We ran r2SCAN on neutral arsenic on the gallium site (site 2 of 3) in In3Ga3P5As [Pm] (24-atom host supercell) and found that its net spin magnetic moment per cell is 0.000 Bohr magnetons and its maximum local spin moment is 0.000 Bohr magnetons. We ran HISS on a thin (101)-oriented layer of Ag2In (t_film ≈ 8 Å, surface ∥ parent {610}_cubic) and found that its computed VBM–CBM gap is 0.00 eV. We ran optB88-vdW on arsenic replacing antimony (site 2 of 3) in Y6Sb5Se [C2/m] (site fraction 1/15) and found that its density of states within about 0.4 eV of the Fermi energy is 0.239 states/eV per atom. When the (10-10) face of CrRh5 [P-62m] (8.0 Å thick) is calculated with HSE12s (remark: doubtful: it includes the strain energy of another functional's geometry), the surface energy is 2.43 J/m². We ran PBEsol on the (010) face of Ti5TaCo6 [Cmmm] (6.3 Å thick) and found that its surface energy is 2.02 J/m². We ran LDA on Mo substituting for Sb (site 1 of 3) in SbTe [P-3m1] (1 in 18) (remark: doubtful: it includes the strain energy of another functional's geometry) and found that its ΔE_sub is 1.63 eV. We ran WC on tin replacing antimony in SrCaSb [I4/mmm] (site fraction 1/10) and found that its net spin magnetic moment per cell is 1 Bohr magnetons and its maximum local spin moment is 0.068 Bohr magnetons. When cadmium replacing aluminum (next to 6 Al and 8 Ni) in PtNi2CuAl4 [P4mm] (site fraction 1/16) is calculated with r2SCAN, the ΔE_sub is 1.61 eV. When the (010) face of Y5SiSe5 [C2/m] (8.5 Å thick) is calculated with r²SCAN+SOC, the density of states within about 0.2 eV of the Fermi energy is 0.331 states/eV per atom. We ran r²SCAN-L on phosphorus replacing sulfur (3-fold site) in V3Ag2SbS6 [P31m] (site fraction 1/18) (remark: doubtful: it includes the strain energy of another functional's geometry) and found that its ΔE_sub is 1.32 eV. When Pd3Au3Ag3In5Sn [R3] is calculated with PBEsol, the density of states within about 0.4 eV of the Fermi energy is 0.360 states/eV per atom. When a neutral indium-site vacancy (site 3 of 5) in ordered InP0.5As0.5 [Pmm2] (supercell size: 32 atoms, reference: pure elements) is calculated with optB88-vdW (remark: doubtful: it includes the strain energy of another functional's geometry), the formation energy is 2.92 eV. When Os4Ga [I4/m] is calculated with MACE-MPA-0 (machine-learned potential), the formation energy per atom is 0.22 eV/atom. When Fe2Pd3Ni [C2/m] is calculated with EAM (force field) (remark: without LO-TO splitting), the ω_max(Γ) is 248 cm-1. We ran PBEsol on neutral sulfur on the selenium site in YAgSSe [Cmm2] (32-atom host supercell) and found that its computed largest Eg near the Fermi energy is 0.970 eV and its computed occupied-unoccupied gap is 0.970 eV. When ordered AtBr0.5Cl2.5 [Cm] is calculated with HSE06+D3(BJ) (remark: doubtful: it relaxed to a cell whose proportions differ from the given one's by over 8%), the mean atomic volume is 31.7 Å³/atom. When the (11-20) face of Y2Cu6Al [P-3m1] (10.7 Å thick) is calculated with SOGGA, the vacuum work function is 4.16 eV. When the (001) face of Sr2TaN3 [C2/c] (18.7 Å thick) is calculated with HSE06, the valence band maximum below the vacuum level is 4.58 eV. When Zr2Pd2InBi [I-42d] is calculated with LAK, the computed VBM–CBM gap is 0.62 eV. We ran HSE06 on ordered CdSiP1.5As0.5 [C2] and found that its computed VBM–CBM gap is 1.96 eV. When LuScC3N6 [R3] is calculated with HSE12s (remark: doubtful), the average electron effective mass is 1.59 m_e. When mercury replacing cadmium (site 3 of 5) in Cd5ZnS5Te [P3m1] (site fraction 1/20) is calculated with PBEsol, the ΔE_sub is 0.90 eV. When Ti substituting for Bi in SrBi2O6 [P-31m] (1 in 6) is calculated with TM, the net spin magnetic moment per cell is 1 Bohr magnetons and the maximum local spin moment is 0.132 Bohr magnetons. We ran r2SCAN on NiCu3 [P4/mmm] and found that its a-axis length is 2.513 Å and its lattice parameter c is 7.054 Å.